rhombohedral double perovskite Ba2BiTaO6, La-on-Ta substitution (La_Ta), substitution level 1/4; DFT (PBEsol); substitution energy: 3.57 eV
YCu2BiO2Se2 (space group P4mm); r2SCAN meta-GGA; lattice constant a: 3.891 Å; lattice constant c: 8.880 Å
Fe2Pt3Al (010) (space group Cmmm), film 11.7 angstroms in thickness; PET-OMat-S (machine-learned potential); surface energy: 1.83 J/m2
RhO2 (space group Pa-3), (001) surface, 14.4 Å film; DFT (PBEsol); surface energy: 1.81 J/m2